Formula; Space group; System; Theory; Remark; Result
zinc-blende ZnS; F-43m; Na on Zn's site next to a vacancy of Zn, charge -1, atom: Na with 5 S at 2.61 to 2.89 Å and 2 Zn at 2.97 Å, part of the defect; PBEsol ΔSCF on r²SCAN geometries; such values missed their lab check, which had only other elements; Na 1s core-level shift with respect to Na_Zn in the -1 charge state 0.80 eV
cuprite (red copper oxide); -; Na-Na pair (Na_Cu–Na_Cu), charge 0, atom: Na with 4 O at 2.20 to 2.38 Å and 3 Cu at 2.64 to 2.79 Å, part of the defect; HSE06 ΔSCF on r²SCAN geometries; such values missed their lab check, which had only other elements; Na 1s core-level shift with respect to Na_Cu in the 0 charge state -0.03 eV
elemental silicon-I; -; Au-Na pair (Au_Si–Na_i), charge -2, atom: Na with 9 Si at 2.52 to 2.76 Å and 1 Au at 2.55 Å, part of the defect; HSE06 ΔSCF on r²SCAN geometries; "such values missed their lab check, which had only other elements; one k-point can split like atoms by about 0.3 eV"; Na 1s core-level binding energy shift relative to interstitial Na in charge state +1 -1.71 eV